Computed values

Task: estimate the r2SCAN+rVV10 result for Cu8As in I4/mmm.
Answer: width of the energy window where the principal components of Re ε differ in sign 0.00 eV, metric chroma (C*) 6, CIELAB L* 83, a* (redness/greenness) 5, CIELAB yellow-blue coordinate b* 3 and plasma energy (minimum over polarisation directions) 6.18 eV

Q: What does r2SCAN meta-GGA give for NdAu6Si2 in P4/mmm?
A: The width of the energy window where the principal components of Re ε differ in sign is 0.00 eV, the metric chroma (C*) is 4.2, the CIELAB L* is 78, the a* (redness/greenness) is 2, the CIELAB yellow-blue coordinate b* is 4 and the plasma energy (minimum over polarisation directions) is 5.23 eV.

Task: estimate the r2SCAN meta-GGA result for Sc6Se5S in C2/m.
Answer: width of the energy window where the principal components of Re ε differ in sign 0.00 eV, metric chroma (C*) 46, CIELAB L* 72, a* (redness/greenness) -1, CIELAB yellow-blue coordinate b* 46 and planar-surface α_s 48 %

Task: estimate the r2SCAN meta-GGA result for YNiC2 in Amm2.
Answer: width of the energy window where the principal components of Re ε differ in sign 0.68 eV, metric chroma (C*) 8, CIELAB L* 68, a* (redness/greenness) 4, CIELAB yellow-blue coordinate b* 7.1 and plasma energy (minimum over polarisation directions) 1.89 eV

Task: estimate the r2SCAN meta-GGA result for Y3Ni6Zn2 in Im-3m.
Answer: width of the energy window where the principal components of Re ε differ in sign 0.00 eV, metric chroma (C*) 7, CIELAB L* 83.9, a* (redness/greenness) 1, CIELAB yellow-blue coordinate b* 7 and plasma energy (minimum over polarisation directions) 2.29 eV

Task: estimate the r2SCAN meta-GGA result for La3Pd7Ge4 in Immm.
Answer: width of the energy window where the principal components of Re ε differ in sign 0.00 eV, metric chroma (C*) 2, CIELAB L* 74, a* (redness/greenness) 2, CIELAB yellow-blue coordinate b* 1 and plasma energy (minimum over polarisation directions) 1.99 eV

Q: What does r2SCAN meta-GGA give for MnCoP in Pnma?
A: The width of the energy window where the principal components of Re ε differ in sign is 0.00 eV, the metric chroma (C*) is 1, the CIELAB L* is 77, the a* (redness/greenness) is -1, the CIELAB yellow-blue coordinate b* is -1 and the plasma energy (minimum over polarisation directions) is 2.06 eV.

Task: estimate the r2SCAN+rVV10 result for Sc6CoSb2 in P-62m.
Answer: width of the energy window where the principal components of Re ε differ in sign 0.00 eV, metric chroma (C*) 4, CIELAB L* 71.6, a* (redness/greenness) 2, CIELAB yellow-blue coordinate b* 4 and plasma energy (minimum over polarisation directions) 1.50 eV

Task: estimate the r2SCAN meta-GGA result for Bi3S4 in R-3m.
Answer: width of the energy window where the principal components of Re ε differ in sign 0.24 eV, metric chroma (C*) 12, CIELAB L* 70, a* (redness/greenness) -3, CIELAB yellow-blue coordinate b* -12 and plasma energy (minimum over polarisation directions) 1.16 eV

Task: estimate the r2SCAN meta-GGA result for HfTaB2 in Amm2.
Answer: width of the energy window where the principal components of Re ε differ in sign 0.19 eV, metric chroma (C*) 7, CIELAB L* 74.9, a* (redness/greenness) 0.00, CIELAB yellow-blue coordinate b* 7 and plasma energy (minimum over polarisation directions) 3.65 eV

Task: estimate the r2SCAN meta-GGA result for WC-type VN in P-6m2.
Answer: width of the energy window where the principal components of Re ε differ in sign 0.00 eV, metric chroma (C*) 4, CIELAB L* 77, a* (redness/greenness) 0.00, CIELAB yellow-blue coordinate b* -4 and plasma energy (minimum over polarisation directions) 1.49 eV

Q: What does r2SCAN meta-GGA give for LiNb10O18 in P21/c?
A: The width of the energy window where the principal components of Re ε differ in sign is 0.00 eV, the metric chroma (C*) is 10, the CIELAB L* is 62, the a* (redness/greenness) is -3, the CIELAB yellow-blue coordinate b* is 9 and the plasma energy (minimum over polarisation directions) is 0.81 eV.

Task: estimate the r2SCAN meta-GGA result for Sc2Pt3Si2 in Pbam.
Answer: width of the energy window where the principal components of Re ε differ in sign 0.02 eV, metric chroma (C*) 5.3, CIELAB L* 77, a* (redness/greenness) 0.00, CIELAB yellow-blue coordinate b* 5 and plasma energy (minimum over polarisation directions) 1.23 eV

Q: What does r2SCAN meta-GGA give for Ho5Tl4 in P63/mcm?
A: The width of the energy window where the principal components of Re ε differ in sign is 0.00 eV, the metric chroma (C*) is 11, the CIELAB L* is 77, the a* (redness/greenness) is 3, the CIELAB yellow-blue coordinate b* is 10 and the plasma energy (minimum over polarisation directions) is 1.81 eV.

Task: estimate the r2SCAN meta-GGA result for Rb3Ga2As2 in R-3m.
Answer: width of the energy window where the principal components of Re ε differ in sign 0.00 eV, metric chroma (C*) 9, CIELAB L* 49, a* (redness/greenness) 7, CIELAB yellow-blue coordinate b* -6 and plasma energy (minimum over polarisation directions) 1.28 eV

Q: What does r2SCAN meta-GGA give for Ti5Ge2Sb2 in Cmce?
A: The width of the energy window where the principal components of Re ε differ in sign is 0.00 eV, the metric chroma (C*) is 2, the CIELAB L* is 71, the a* (redness/greenness) is 0.00, the CIELAB yellow-blue coordinate b* is -2 and the plasma energy (minimum over polarisation directions) is 1.59 eV.

Q: What does r2SCAN meta-GGA give for Sr2Pt2In in C2/c?
A: The width of the energy window where the principal components of Re ε differ in sign is 0.00 eV, the metric chroma (C*) is 4, the CIELAB L* is 78, the a* (redness/greenness) is 0.00, the CIELAB yellow-blue coordinate b* is 4 and the plasma energy (minimum over polarisation directions) is 2.02 eV.

Q: What does r2SCAN meta-GGA give for perovskite Ti3AlC?
A: The width of the energy window where the principal components of Re ε differ in sign is 0.00 eV, the metric chroma (C*) is 5, the CIELAB L* is 78.8, the a* (redness/greenness) is -5, the CIELAB yellow-blue coordinate b* is -2 and the plasma energy (minimum over polarisation directions) is 3.13 eV.

Task: estimate the r2SCAN meta-GGA result for HfPd2Cd in Fm-3m.
Answer: width of the energy window where the principal components of Re ε differ in sign 0.00 eV, metric chroma (C*) 11, CIELAB L* 62, a* (redness/greenness) 7, CIELAB yellow-blue coordinate b* -7 and plasma energy (minimum over polarisation directions) 5.68 eV

Q: What does r2SCAN+rVV10 give for La3TeS2 in P-3m1?
A: The width of the energy window where the principal components of Re ε differ in sign is 0.00 eV, the metric chroma (C*) is 27, the CIELAB L* is 53, the a* (redness/greenness) is 26, the CIELAB yellow-blue coordinate b* is 9.4 and the plasma energy (minimum over polarisation directions) is 3.70 eV.

Task: estimate the r2SCAN+rVV10 result for HgSn2As2 in R-3m.
Answer: width of the energy window where the principal components of Re ε differ in sign 0.00 eV, metric chroma (C*) 9, CIELAB L* 82, a* (redness/greenness) -6, CIELAB yellow-blue coordinate b* -6 and plasma energy (minimum over polarisation directions) 4.73 eV

Q: What does r2SCAN meta-GGA give for Ta4Al3 in P6/mmm?
A: The width of the energy window where the principal components of Re ε differ in sign is 0.00 eV, the metric chroma (C*) is 4, the CIELAB L* is 79, the a* (redness/greenness) is -1, the CIELAB yellow-blue coordinate b* is -4 and the plasma energy (minimum over polarisation directions) is 4.22 eV.

Q: What does r2SCAN meta-GGA give for NdScSb in I4/mmm?
A: The width of the energy window where the principal components of Re ε differ in sign is 0.00 eV, the metric chroma (C*) is 7, the CIELAB L* is 67, the a* (redness/greenness) is 2, the CIELAB yellow-blue coordinate b* is -6 and the plasma energy (minimum over polarisation directions) is 1.10 eV.

Task: estimate the r2SCAN+rVV10 result for Sc2Te in Pnma.
Answer: width of the energy window where the principal components of Re ε differ in sign 0.00 eV, metric chroma (C*) 8, CIELAB L* 69, a* (redness/greenness) 2, CIELAB yellow-blue coordinate b* 8 and plasma energy (minimum over polarisation directions) 1.09 eV